{"compound": "bare Mo(110) vs. β-Si3N4(0001), σ(OH) = 6.0 nm⁻², σ(NH) = 6.0 nm⁻²", "system": "initial uptake of MoCl5 with no inhibitor, precursor pressure of 10 Pa", "method": "transition-state theory on r²SCAN+rVV10 (no better than guessing on published processes)", "remark": "this method missed its lab check on sticking probabilities; first steps on ideal surfaces, not a film's selectivity; the slab has a lower form; this approach missed its lab check on selectivity; uptake on Mo(110) may be too high; uptake on hydroxylated Si3N4 may be too high", "orders of magnitude in uptake-rate ratio, Mo(110) over hydroxylated Si3N4, at 400 °C": 4.8, "orders of magnitude in uptake-rate ratio, Mo(110) over hydroxylated Si3N4, at 550 °C": 4.7}